| Crystal | Symmetry | System | Functional | Result |
|---|---|---|---|---|
| trigonal Co2 Fe3 Pt1(10-10) slab | P-3m1, trigonal | 7.0 Å film | DFT-HSE06 | calculated energy gap 0.00 eV |
| tetragonal Al4 Au1 Ba2 In3 | P-4m2, tetragonal | neutral Ba vacancy (V(Ba)), 30-atom cell | DFT-r2SCAN | DOS within ~0.4 eV of E_F 0.387 states/eV per atom |